Simulation summary

crystal; symmetry; functional; energy of mixing ΔE_mix (reference states: Ba3Y4O9 and Ba3La4O9, both in space group R3) [meV per atom]
YLa3Ba3O9; R3, rhombohedral; HSE06; 18.05